Computed values

Calculations on S_i in NiSi (nickel monosilicide) in #62 (most stable site, S takes a site of Ni and pushes that atom out, S next to 2 Ni and 4 Si, host Ni displaced off the lattice sites) with DFT-r2SCAN yield a minimum S-Ni distance of 2.21 Å, a minimum S-Si distance of 2.21 Å and a S offset from the closest perfect-lattice Ni position (a vacancy) of 0.63 Å.